DFT results

Mo in place of one Ru atom 3.0 Å below the Ru(10-10) surface | RPBE on rescaled rev-vdW-DF2 geometries (remark: the same calculation in rev-vdW-DF2 missed its lab check on pure metals) | substitution energy E_sub (Mo on the Ru site, elemental solid reference states) -0.44 eV | segregation energy ΔE_seg referenced to a like site 4.6 Å beneath the surface (negative values favour this site) -0.19 eV
Br in place of one Rh atom 2.3 Å below the Al/Rh-terminated RhAl(110) surface | rev-vdW-DF2 (remark: this method missed its lab check on pure metals; metastable, as the impurity lies over 1 eV lower away from the site) | formation energy of substitutional Br on the Rh site relative to HBr(g) − 1/2 H2(g) and Rh(s) 4.64 eV | segregation energy ΔE_seg referenced to a like site 4.3 Å beneath the surface (negative values favour this site) -1.17 eV
Ge in place of one Si atom in the top plane of the Si-terminated PtSi(011) surface, axes b < a < c | r²SCAN+rVV10 on rescaled rev-vdW-DF2 geometries (remark: the same calculation in rev-vdW-DF2 missed its lab check on pure metals) | substitution energy E_sub (Ge on the Si site, elemental solid reference states) -0.22 eV | segregation energy ΔE_seg referenced to a like site 5.1 Å beneath the surface (negative values favour this site) -0.69 eV
single Ag dopant replacing a host atom 5.2 Å under the Rh(110) surface | rev-vdW-DF2 (remark: this method missed its lab check on pure metals) | substitution energy E_sub (Ag on the Rh site, elemental solid reference states) 1.09 eV
Ni in place of one Si atom 0.6 Å below the Ni-terminated δ-Ni2Si(100) surface, axis convention b < a < c | BEEF-vdW on rescaled rev-vdW-DF2 geometries (remark: the same calculation in rev-vdW-DF2 missed its lab check on pure metals; the clean slab may be magnetic) | substitutional formation energy referenced to ferromagnetic solid Ni and to solid Si 1.94 eV
single P dopant replacing a host atom 2.2 Å under the Ti(0001) surface | BEEF-vdW on rescaled rev-vdW-DF2 geometries (remark: the same calculation in rev-vdW-DF2 missed its lab check on pure metals; magnetic, but relaxed without spin; run without spin, though it may be magnetic) | formation energy of substitutional P at the Ti site relative to PH3(g) − 3/2 H2(g) and Ti(s) -1.88 eV | segregation energy ΔE_seg referenced to a like site 4.5 Å beneath the surface (negative values favour this site) 0.18 eV
Cu in place of one Al atom in the top plane of the Al/Ni-terminated NiAl(110) surface | BEEF-vdW on rescaled rev-vdW-DF2 geometries (remark: the same calculation in rev-vdW-DF2 missed its lab check on pure metals) | substitution energy E_sub (Cu on the Al site, elemental solid reference states) 1.19 eV | segregation energy ΔE_seg referenced to a like site 4.2 Å beneath the surface (negative values favour this site) 0.10 eV
Ga substituting for one Ir atom at a depth of 0.8 Å in Si-terminated IrSi(011), b < a < c setting, Ga relaxes off-site | BEEF-vdW on rescaled rev-vdW-DF2 geometries (remark: the same calculation in rev-vdW-DF2 missed its lab check on pure metals) | formation energy of substitutional Ga at the Ir site relative to GaH3(g) − 3/2 H2(g) and Ir(s) -0.71 eV